Simulation summary

Formula & Symmetry & Theory & Result \\
\hline
La3RhAg2 & Cmmm & DFT (r2SCAN) & bare conduction-electron plasma energy Ep 3.52 eV; minimum unscreened plasma energy over polarizations 3.16 eV; ħω of the lowest plasmon 10.85 eV; absorptance averaged over the solar spectrum in the opaque limit 43 %; luminous transmittance of a 10 nm thick film 25 %; spectral width of the indefinite-permittivity range 0.00 eV \\
CePuAl4 & F-43m & DFT (r2SCAN) & ⟨q_Bader⟩(Ce) 1.01 e; ⟨q_Bader⟩(Pu) 0.78 e; ⟨q_Bader⟩(Al) -0.45 e \\